DFT results

rev-vdW-DF2 + harmonic transition-state theory predicts that near-surface F diffusion into the Al-terminated NiAl(100) slab (1.5 F atoms/nm², from the lowest-energy site within 2.15 Å below the surface to the lowest-energy site at a depth of 2.15–4.3 Å) (remark: not checked against measurements) has a log₁₀ rate constant (s⁻¹) at 200 °C of 1.7, a log₁₀ rate constant (s⁻¹) at 300 °C of 3.6 and a log₁₀ rate constant (s⁻¹) at 400 °C of 4.9.